Zr2PI2 (P-3m1) was studied in r2SCAN+rVV10, where its reflectance trough wavelength equals 540 nm and its reflectance at the dip equals 21 %. Ti10Si3As3 (P-62m) was studied in r2SCAN meta-GGA, where its reflectance trough wavelength equals 610 nm and its reflectance at the dip equals 49 %. Y6Sn2ON (Fm-3m) was studied in r2SCAN meta-GGA, where its reflectance trough wavelength equals 560 nm and its reflectance at the dip equals 18 %. Within r2SCAN meta-GGA, ScSe (P6_3/mmc) is found to have a reflectance trough wavelength of 460 nm and a reflectance at the dip of 10 %. ZnSc3N2 (P6_3/mmc) was studied in r2SCAN meta-GGA, where its reflectance trough wavelength equals 550 nm and its reflectance at the dip equals 25 %. Within r2SCAN meta-GGA, Mg6GaSn2 (Immm) is found to have a reflectance trough wavelength of 390 nm and a reflectance at the dip of 66 %. Within r2SCAN+rVV10, LaYBiAs (R3m) is found to have a reflectance trough wavelength of 600 nm and a reflectance at the dip of 33 %. HfPdPtAu (I-4m2) was studied in r2SCAN meta-GGA, where its reflectance trough wavelength equals 520 nm and its reflectance at the dip equals 48 %. CuCoCr4S8 (F-43m) was studied in r2SCAN meta-GGA, where its reflectance trough wavelength equals 680 nm and its reflectance at the dip equals 24 %. Within r2SCAN meta-GGA, CsMg4Pb2 (R-3m) is found to have a reflectance trough wavelength of 410 nm and a reflectance at the dip of 59 %. Within r2SCAN meta-GGA, CaLa2CoSn (P4/mmm) is found to have a reflectance trough wavelength of 560 nm and a reflectance at the dip of 44 %. Within r2SCAN meta-GGA, HfV4Mn5 (P4/mmm) is found to have a reflectance trough wavelength of 520 nm and a reflectance at the dip of 46 %. LaIr4Zn8 (I4/mmm) was studied in r2SCAN meta-GGA, where its reflectance trough wavelength equals 510 nm and its reflectance at the dip equals 40 %. InSn4Te5 (Immm) was studied in r2SCAN+rVV10, where its reflectance trough wavelength equals 490 nm and its reflectance at the dip equals 64 %. Sr5Cu4 (P6_3/mcm) was studied in r2SCAN meta-GGA, where its reflectance trough wavelength equals 410 nm and its reflectance at the dip equals 40 %. Hf4InC2Te (P-6m2) was studied in r2SCAN meta-GGA, where its reflectance trough wavelength equals 410 nm and its reflectance at the dip equals 36 %. Within r2SCAN meta-GGA, Mg2AgGa3 (Fmmm) is found to have a reflectance trough wavelength of 500 nm and a reflectance at the dip of 68 %. Within r2SCAN meta-GGA, BaZnSn (P6_3/mmc) is found to have a reflectance trough wavelength of 520 nm and a reflectance at the dip of 33 %. Hf3Pt12Sn (P4/mmm) was studied in r2SCAN meta-GGA, where its reflectance trough wavelength equals 520 nm and its reflectance at the dip equals 54 %. Within r2SCAN meta-GGA, Ca2IrGe2 (P4/mbm) is found to have a reflectance trough wavelength of 460 nm and a reflectance at the dip of 39 %. ScRhIrAl (F-43m) was studied in r2SCAN meta-GGA, where its reflectance trough wavelength equals 400 nm and its reflectance at the dip equals 31 %. LaAu2Al2 (P4/nmm) was studied in r2SCAN meta-GGA, where its reflectance trough wavelength equals 600 nm and its reflectance at the dip equals 48 %. Within r2SCAN meta-GGA, MgNiAs (Pnma) is found to have a reflectance trough wavelength of 710 nm and a reflectance at the dip of 32 %. Within r2SCAN meta-GGA, Sr3Ge4Si2 (C2/m) is found to have a reflectance trough wavelength of 580 nm and a reflectance at the dip of 38 %.